Simulation summary

Task: estimate the MACE-MPA-0 (machine-learned potential) result for MgCuO2 (Amm2, No. 38).
Answer: energy of formation -1.69 eV per atom

Q: What does PBEsol give for a sheet of NbW2S6 (+2.4% uniaxial strain along a shortest lattice vector, other dimensions held)?
A: The work function is 5.80 eV.

Task: estimate the PBEsol result for LaYO3 (lanthanum yttrium oxide) (P3m1, No. 156) (-0.75% uniaxial strain along [0001]).
Answer: lattice constant a 3.786 Å, lattice constant c 5.868 Å, density 6.287 g/cm³, mean distance to the nearest neighbour 2.302 Å, shortest distance from La to its first shell of neighbours 2.327 Å and longest distance from La to its first shell of neighbours 2.579 Å

Q: What does PBEsol give for Sn3Ge4Se4Te3 (R3m, No. 160) (+0.8% biaxial strain in the (0001) plane)?
A: The strain normal to the (0001) plane is -0.850 %.